First-principles data

rhombohedral Mn1 Mo3 Nb1 Ta1 (R3m), lattice fixed to that of TaNbV₃Mn / DFT-PBE / density of states within about 0.2 eV of the Fermi energy 1.268 states/eV per atom
ZrSnTe4 (P2/m) / PBE+D3(BJ) / density of states within about 0.2 eV of the Fermi energy 0.479 states/eV per atom
trigonal Co1 Ni1 Si6 Ti1 (P3m1), at 2.5 gigapascals / DFT (LDA) / density of states within about 0.2 eV of the Fermi energy 0.266 states/eV per atom
orthorhombic Al1 As1 Ga1 N1 (Pmm2), lattice fixed to that of GaAlNP / DFT (LDA) / density of states within about 0.2 eV of the Fermi energy 0.139 states/eV per atom
orthorhombic Co1 Nb1 Ni1 Ru1 (Pmmm) / DFT-PBE / density of states within about 0.2 eV of the Fermi energy 0.856 states/eV per atom / average band velocity magnitude at EF 3.110 10⁵ m/s / spin polarization P close to the Fermi level -8.79 % / maximum spin magnetic moment on a single atom 0.831 μ_B
Co3Pd3In2Sn2 (Pmm2) / DFT-PBEsol / density of states within about 0.2 eV of the Fermi energy 0.889 states/eV per atom / spin polarization P close to the Fermi level -35.32 % / maximum spin magnetic moment on a single atom 1.176 μ_B
WReS2Se2 (P-6m2) / PBE+D3(BJ) / density of states within about 0.2 eV of the Fermi energy 0.436 states/eV per atom / spin polarization P close to the Fermi level 9.72 % / maximum spin magnetic moment on a single atom 0.346 μ_B
Cu3Au-type PdCu₃ / DFT (LDA) / density of states within about 0.2 eV of the Fermi energy 0.364 states/eV per atom